DFT results

Calculations on the protolytic elimination of CH4 from Ta(CH3)2(NH2)Cl2 + NH3 to form Ta(CH3)(NH2)2Cl2 in the gas phase with ωB97X-D3(BJ) yield an activation entropy at 298 K and 1 bar (from separated reactants, singlet path) of -168.0 J/(mol K) and a zero-point contribution to the activation enthalpy (from separated reactants, singlet path) of 2.4 kJ/mol.
With ωB97X-D3(BJ), we obtain for the gas-phase protolysis WCl6 + CH3C(O)OH → W(CH3C(O)O)Cl5 + HCl an activation entropy at 298 K and 1 bar (from separated reactants, singlet path) of -172.2 J/(mol K) and a zero-point contribution to the activation enthalpy (from separated reactants, singlet path) of -6.6 kJ/mol.
With ωB97M-V, we obtain for the gas-phase reaction In(OiPr) → InH + Me2CO (remark: not checked against measurements; the saddle lies below the separated products) an activation entropy at 298 K and 1 bar (one step) of -11 J/(mol K).
Calculations on the gas-phase abstraction Ru(cod)(CO)3 + H → Ru(cyclo[CH2CH2CHCHCH2CHCHCH])(CO)3 + H2 (cod: 1,5-cyclooctadiene) with ωB97X-D3(BJ) yield an activation entropy at 298 K and 1 bar (from separated reactants, doublet path) of -95.7 J/(mol K) and a zero-point contribution to the activation enthalpy (from separated reactants, doublet path) of -7.1 kJ/mol.
Calculations on the gas-phase reaction Zr(OtBu)4 → Zr(OH)(OtBu)3 + Me2C=CH2 with PBE0-D3(BJ) (remark: not checked against measurements) yield an activation entropy at 298 K and 1 bar (one step) of -9 J/(mol K).
With ωB97X-D3(BJ), we obtain for the gas-phase ligand exchange Al(CH3)2Cl + SnCl4 → Al(CH3)Cl2 + Sn(CH3)Cl3 an activation entropy at 298 K and 1 bar (from separated reactants, singlet path) of -186.8 J/(mol K) and a zero-point contribution to the activation enthalpy (from separated reactants, singlet path) of 5.0 kJ/mol.
With ωB97X-D3(BJ) (ωB97X-V for some structures), we obtain for the metathesis reaction WH(O)Cl3 + SiH4 → WH2(O)Cl2 + SiH3Cl in the gas phase an activation entropy at 298 K and 1 bar (from separated reactants, singlet path) of -151.6 J/(mol K) and a zero-point contribution to the activation enthalpy (from separated reactants, singlet path) of 8.0 kJ/mol.
Calculations on the metathesis reaction Co(CH2CHCH2)(CO)3 + SiH2I2 → CoI(CO)3 + SiH2ICH2CHCH2 in the gas phase with ωB97X-D3(BJ) yield an activation entropy at 298 K and 1 bar (from separated reactants, triplet path) of -147.1 J/(mol K) and a zero-point contribution to the activation enthalpy (from separated reactants, triplet path) of -8.7 kJ/mol.
Calculations on the gas-phase protolysis WH2Cp2 + H2O2 → WH(OOH)Cp2 + H2 with ωB97X-D3(BJ) yield an activation entropy at 298 K and 1 bar (from separated reactants, singlet path) of -146.6 J/(mol K) and a zero-point contribution to the activation enthalpy (from separated reactants, singlet path) of -12.6 kJ/mol.
Calculations on the gas-phase ligand exchange Ti(N(CH3)2)3Cp + AlCl3 → Ti(N(CH3)2)3Cl + AlCpCl2 with ωB97X-D3(BJ) yield an activation entropy at 298 K and 1 bar (from separated reactants, singlet path) of -185.4 J/(mol K) and a zero-point contribution to the activation enthalpy (from separated reactants, singlet path) of 1.1 kJ/mol.
Calculations on the gas-phase protolysis Ni(CH2CHCH2)Cp + HBr → Ni(CH2CHCH2)Br + CpH with ωB97X-D3(BJ) yield an activation entropy at 298 K and 1 bar (from separated reactants, singlet path) of -149.9 J/(mol K) and a zero-point contribution to the activation enthalpy (from separated reactants, singlet path) of 1.7 kJ/mol.
Calculations on the gas-phase abstraction Cu(P(CH3)3)(acac) + O → Cu(P(CH2)(CH3)2)(acac) + OH (acac: acetylacetonate) with ωB97X-D3(BJ) yield an activation entropy at 298 K and 1 bar (from separated reactants, triplet path) of -143.0 J/(mol K) and a zero-point contribution to the activation enthalpy (from separated reactants, triplet path) of -10.8 kJ/mol.
Calculations on the protolytic elimination of HCl from GeCl4 + CH3CH(CH3)OH to form GeCl3OCH(CH3)2 in the gas phase with ωB97X-D3(BJ) yield an activation entropy at 298 K and 1 bar (from separated reactants, singlet path) of -173.0 J/(mol K) and a zero-point contribution to the activation enthalpy (from separated reactants, singlet path) of -5.2 kJ/mol.
With ωB97X-D3(BJ), we obtain for the gas-phase protolysis WO(CH3O)F3 + CH3OH → WO(CH3O)2F2 + HF an activation entropy at 298 K and 1 bar (from separated reactants, singlet path) of -183.6 J/(mol K) and a zero-point contribution to the activation enthalpy (from separated reactants, singlet path) of -2.9 kJ/mol.
Calculations on the gas-phase protolysis Ni(CH2CHCH2)Cp + H2O2 → Ni(OOH)Cp + CH3CHCH2 with ωB97X-D3(BJ) yield an activation entropy at 298 K and 1 bar (from separated reactants, singlet path) of -162.1 J/(mol K) and a zero-point contribution to the activation enthalpy (from separated reactants, singlet path) of -7.8 kJ/mol.
With ωB97X-D3(BJ), we obtain for the gas-phase protolysis Ti(CH3)2Cp2 + HCl → Ti(CH3)Cp2Cl + CH4 an activation entropy at 298 K and 1 bar (from separated reactants, singlet path) of -160.3 J/(mol K) and a zero-point contribution to the activation enthalpy (from separated reactants, singlet path) of 5.5 kJ/mol.
Calculations on the gas-phase abstraction Cu(hfac)(vtms) + CH3 → Cu(Si(CH2)(CH3)2(CHCH2))(hfac) + CH4 (hfac: hexafluoroacetylacetonate, vtms: vinyltrimethylsilane, SiC5H12) with ωB97X-D3(BJ) yield an activation entropy at 298 K and 1 bar (from separated reactants, doublet path) of -151.0 J/(mol K) and a zero-point contribution to the activation enthalpy (from separated reactants, doublet path) of -1.4 kJ/mol.
Calculations on the gas-phase oxygen transfer TaHCp2 + N2O → TaH(O)Cp2 + N2 with ωB97X-D3(BJ) yield an activation entropy at 298 K and 1 bar (from separated reactants, singlet path) of -175.6 J/(mol K) and a zero-point contribution to the activation enthalpy (from separated reactants, singlet path) of 3.9 kJ/mol.
With ωB97X-D3(BJ), we obtain for the oxidative addition reaction Pt(CH3)2(CO)2 + CH3CH2I → Pt(C2H5)(CH3)2I(CO)2 in the gas phase an activation entropy at 298 K and 1 bar (from separated reactants, singlet path) of -179.6 J/(mol K) and a zero-point contribution to the activation enthalpy (from separated reactants, singlet path) of -0.8 kJ/mol.
With ωB97X-D3(BJ), we obtain for the gas-phase oxidative addition Rh(C2H4)(acac) + N2H4 → Rh(C2H4)(acac)(NH2)2 (acac: acetylacetonate) (remark: spin-contaminated) an activation entropy at 298 K and 1 bar (from separated reactants, singlet path) of -170.2 J/(mol K) and a zero-point contribution to the activation enthalpy (from separated reactants, singlet path) of -4.8 kJ/mol.